| compound | space group | method | remark | result |
|---|---|---|---|---|
| GaPSSe3 | P1 | r²SCAN | - | reciprocal of the direction-averaged inverse hole effective mass 0.725 m₀ |
| CaThBr₆ | C2/m, monoclinic | HSE06+D3(BJ) | - | reciprocal of the direction-averaged inverse hole effective mass 1.727 m₀; isotropic shear modulus μ (Hill approximation) 10.09 GPa; E_Hill 25.78 GPa; highest zone-center phonon frequency of the computed cell 228.5 1/cm; Poisson's ratio ν_H in the Hill approximation 0.277 |
| K₂SCl₄ | I4/mmm, tetragonal | LDA (VWN) | doubtful | reciprocal of the direction-averaged inverse hole effective mass 6.421 m₀ |
| YInO₃ | Pnma, orthorhombic | PBEsol | - | reciprocal of the direction-averaged inverse hole effective mass 1.188 m₀; isotropic shear modulus μ (Hill approximation) 57.90 GPa; E_Hill 154.7 GPa; highest zone-center phonon frequency of the computed cell 613.5 1/cm; Poisson's ratio ν_H in the Hill approximation 0.336; speed of sound (longitudinal, polycrystalline) 5.997 km/s |
| SrSiTeO₆ | P-6c2, hexagonal | LDA | - | reciprocal of the direction-averaged inverse hole effective mass 2.388 m₀ |
| SrZrSi₂O₇ | Cmcm, orthorhombic | r²SCAN | - | reciprocal of the direction-averaged inverse hole effective mass 3.733 m₀ |
| InAlPSb | Pmc2₁, orthorhombic | LDA | - | reciprocal of the direction-averaged inverse hole effective mass 0.182 m₀; isotropic shear modulus μ (Hill approximation) 31.79 GPa; E_Hill 81.75 GPa; highest zone-center phonon frequency of the computed cell 431.8 1/cm; Poisson's ratio ν_H in the Hill approximation 0.286; Vickers hardness (empirical model) 4.800 GPa |
| Mg3HgO4 | Pmmm | r2SCAN-L | - | reciprocal of the direction-averaged inverse hole effective mass 1.116 m₀ |
| LiCuInGaTe₄ | I-4, tetragonal | PBEsol | - | reciprocal of the direction-averaged inverse hole effective mass 0.215 m₀; isotropic shear modulus μ (Hill approximation) 16.36 GPa; E_Hill 43.08 GPa; stiffness matrix element C11 52.40 GPa; stiffness matrix element C12 32.45 GPa; stiffness matrix element C13 31.25 GPa |
| ordered Zr₀.₅Ti₀.₅Br₄ | P2, monoclinic | r2SCAN+D3(BJ)-ATM | doubtful | reciprocal of the direction-averaged inverse hole effective mass 1.310 m₀ |
| LuSnSbO₆ | P312, trigonal | r²SCAN | doubtful | reciprocal of the direction-averaged inverse hole effective mass 2.988 m₀ |
| Zn₂Ge₂P₃Sb | C2, monoclinic | r2SCAN+SOC | - | reciprocal of the direction-averaged inverse hole effective mass 0.162 m₀ |
| ZnCdGeSe₄ | I-4, tetragonal | r2SCAN+D3(BJ)-ATM | doubtful | reciprocal of the direction-averaged inverse hole effective mass 0.796 m₀ |
| HgHI | P1, triclinic | HSE06+D3(BJ) | doubtful | reciprocal of the direction-averaged inverse hole effective mass 2.096 m₀ |
| Ba₂Ca₂As₂O | I4/mmm, tetragonal | WC | - | reciprocal of the direction-averaged inverse hole effective mass 0.218 m₀ |
| InAlO2 | Pna21 | PBEsol | - | reciprocal of the direction-averaged inverse hole effective mass 0.431 m₀; isotropic shear modulus μ (Hill approximation) 29.61 GPa; E_Hill 68.13 GPa; Poisson's ratio ν_H in the Hill approximation 0.150; speed of sound (longitudinal, polycrystalline) 3.970 km/s |
| Mg₄S₂SeTe | Amm2, orthorhombic | r2SCAN+SOC | - | reciprocal of the direction-averaged inverse hole effective mass 0.532 m₀ |
| RbLiCdO₂ | C2/m, monoclinic | vdW-DF-C09 | doubtful | reciprocal of the direction-averaged inverse hole effective mass 2.179 m₀ |
| CsNaZnO₂ | C2/c, monoclinic | r²SCAN | - | reciprocal of the direction-averaged inverse hole effective mass 1.806 m₀ |
| Sr6ZrO8 | Fm-3m | r²SCAN | doubtful | reciprocal of the direction-averaged inverse hole effective mass 1.353 m₀ |
| AuBiW₂O₈ | I-4, tetragonal | TASK | doubtful | reciprocal of the direction-averaged inverse hole effective mass 5.748 m₀ |
| Sc₃Rb₂CuO₆ | C2/m, monoclinic | PBEsol | doubtful: it relaxed to a cell whose proportions differ from the given one's by over 8% | reciprocal of the direction-averaged inverse hole effective mass 2.376 m₀; highest zone-center phonon frequency of the computed cell 579.1 1/cm; median optical transition energy 7.139 eV; formation energy referenced to the R-3m phases of ScCuO₂ and ScRbO₂ 134.3 meV per atom |
| SnSi₅C₆ | P1, triclinic | HSE06 | - | reciprocal of the direction-averaged inverse hole effective mass 0.426 m₀; formation energy referenced to the Imm2 phases of SiC and SnC 61.51 meV per atom |
| NaBaLaBr6 | P3 | HSE06 | doubtful | reciprocal of the direction-averaged inverse hole effective mass 0.879 m₀ |